HSE06 gives BaCrS2 (space group P4/nmm) (+3% (001) biaxial strain, out-of-plane dimension fixed) a net spin moment of 1.00 Bohr magnetons per atom.